Simulation summary

DFT-PBEsol run on ordered InTe0.5Se0.5 (R-3m, no. 166), (11-20) surface, 4.2 Å thick film finished: work function φ = 4.83 eV
DFT-PBEsol run on K4ZnBi2 (C2221), Te substituting for Bi, 1 in 8 finished: ΔE_sub = -0.61 eV
r²SCAN+rVV10 run on Cs2SrMnBr6 (P-3m1, no. 164), neutral Mn self-interstitial (Mn_i), 30-site supercell finished: total spin magnetic moment of the cell = 18 Bohr magnetons, maximum local spin moment = 4.602 Bohr magnetons
DFT-PBEsol run on HfTi4NbN6 (P4mm, no. 99), Zr at the Hf position (Zr_Hf), 1/4 substitution finished: ΔE_sub = 0.07 eV
TASK run on MgAg2SiTe4 (I-42m), (100) surface, 12.6 Å film finished: E_vac − E_CBM = 4.39 eV
DD-PBE0 run on K2PdF4 (P4/mmm, no. 123), neutral Pd vacancy (V_Pd), 28-site supercell finished: computed E_LUMO − E_HOMO = 2.115 eV, total spin magnetic moment of the cell = 2 Bohr magnetons, maximum local spin moment = 0.523 Bohr magnetons
DFT-PBEsol run on Mn (P63/mmc, no. 194) finished: DOS near EF (about ±0.2 eV) = 1.195 states/eV per atom, mean magnitude of the group velocity on the Fermi surface = 3.011 10⁵ m/s
MS1 run on ordered Na0.5Li0.5HSe (Pnn2, no. 34) finished: harmonic mean of the directional hole effective masses = 1.115 m_0
DFT-PBEsol run on HfZr2NbN4 (R-3m, no. 166), (11-20) surface, 6.4 Å thick film finished: DOS near EF (about ±0.2 eV) = 0.518 states/eV per atom
r²SCAN+SOC run on MgPt6Bi (P4/mmm, no. 123), neutral Bi vacancy (V_Bi), 32 atoms per supercell, pure elements as reference (remark: doubtful: it includes the strain energy of another functional's geometry) finished: defect formation enthalpy ΔHf = 1.14 eV
SCAN run on ordered In0.2Al0.8As0.6Sb0.4 (Cm, no. 8), (010) surface, 8.4 Å thick film finished: IP = 5.33 eV
DFT-PBEsol run on Sr5Au4Ge (P4/mmm), Ba substituting for Sr (site 3 of 3), 1 in 20 finished: ΔE_sub = 0.09 eV
DFT-r2SCAN run on TiTaAlC (P-6m2, no. 187), S at the C position (S_C), 1/8 substitution finished: unit-cell parameter a = 3.084 Å, unit cell dimension c = 13.89 Å, mean dopant-site bond length (CN = 6) = 2.294 Å, ΔV_atom/V_atom = 2.101 %
DFT-HSE06 run on Hf4Co7Ge6 (Im-3m, no. 229), Pb at the Ge position (Pb_Ge), 1/12 substitution finished: DOS near EF (about ±0.4 eV) = 0.391 states/eV per atom
MS1 run on Cd3Hg2ZnTe6 (P1, no. 1), neutral Te vacancy (V_Te) (site 1 of 6), 36 atoms per supercell, pure elements as reference (remark: doubtful: it includes the strain energy of another functional's geometry) finished: defect formation enthalpy ΔHf = 1.81 eV
DFT-HSE06 run on Cu2ZnSnS4 (I-4), Be substituting for Sn, 1 in 4 finished: computed E_LUMO − E_HOMO = 0.000 eV
DSH run on AgC2N3 (Pnma, no. 62), Mg at the Ag position (Mg_Ag), 1/8 substitution (remark: doubtful: a hybrid seldom loses a moment, so this one has probably kept a false state from its start) finished: computed largest gap near EF = 3.545 eV, computed E_LUMO − E_HOMO = 0.000 eV, total spin magnetic moment of the cell = 0.000 Bohr magnetons, maximum local spin moment = 0.000 Bohr magnetons
DFT-PBEsol run on Zr4Ti4Cu3Ag (I4mm) finished: V/N = 17.3 Å3/atom
DFT-PBEsol run on CsTlCdTiO4 (I-4) finished: median optical transition energy E_med = 6.402 eV
DFT (LDA) run on BaMnP (P4/nmm, no. 129), Se at the P position (Se_P), 1/8 substitution finished: DOS near EF (about ±0.4 eV) = 0.895 states/eV per atom, spin polarisation in the vicinity of the Fermi level = -23.30 %, total spin magnetic moment of the cell = 10.9 Bohr magnetons, maximum local spin moment = 1.430 Bohr magnetons
DFT (LDA) run on SiS (Cmc21, no. 36) finished: DOS near EF (about ±0.2 eV) = 0.038 states/eV per atom
DFT-r2SCAN run on Rb2GeBr2I2 (I4/mmm, no. 139), (001) surface, 9.1 Å thick film finished: IP = 4.82 eV
DFT-HSE06 run on Ag2ZnCl4 (I-4, no. 82), Se at the Cl position (Se_Cl), dopant: Se, 3.12% finished: computed largest gap near EF = 2.002 eV, computed E_LUMO − E_HOMO = 1.516 eV, total spin magnetic moment of the cell = 1 Bohr magnetons, maximum local spin moment = 0.447 Bohr magnetons
DFT-HSE06 run on CdCoOS, (100) film, about 11 Å thick (on the ordered crystal's own axes), with Zn for the outermost Cd finished: IP = 6.14 eV